| Crystal | Space group | Theory | Result |
|---|---|---|---|
| cubic Y₂CuAl | Fm3̄m | rSCAN | atomic volume 22.6 A^3/atom |
| hexagonal BaCaOS | P6₃mc | PBEsol+U+D4 | compression modulus 54 GPa |